DFT results

Crystal, Symmetry, Case, Theory, Result
Sc2CoAl4Ge2, I4/mmm, "(001) surface, no spin", DFT (r2SCAN), surface energy per unit area 1.0 J m-2
Nd2SiP, "Cmcm, orthorhombic", (010) surface plane, the study of adsorption in HSE06 (starting from r2SCAN's structures), HSE06-calculated oxygen adsorption energy ΔE_O -1.01 eV; HSE06-calculated sulfur adsorption energy ΔE_S -2.39 eV; E_ads(O) − E_ads(S) (HSE06) 1.38 eV
wurtzite-derived beryllium silicon nitride, -, -, DFT (r2SCAN), net magnetization 0.0 μB per atom
Cd2ZnSe2S, Cmc21, (100) surface, r2SCAN+rVV10, IP 6.1 eV
RhTa11N12, "C2, monoclinic", -, DFT (r2SCAN), formation energy -1.2 eV atom⁻¹
Li5Ni2CuN3, "Amm2, orthorhombic", -, DFT (r2SCAN), density 3.42 g/cc; signed distance to the hull of all other phases (positive above) 11 meV/atom; E_coh 3.60 eV atom⁻¹; density of states at the Fermi level 0.28 per eV per atom
Na2BaTa2O7, "I4/mmm, tetragonal", -, "the study of doping limits (r2SCAN, against HSE06's band edges)", p-type pinning energy relative to the VBM 1.89 eV
Ti4AlN2, "Cmcm, orthorhombic", (130) surface plane, DFT (r2SCAN), electron work function 3.8 eV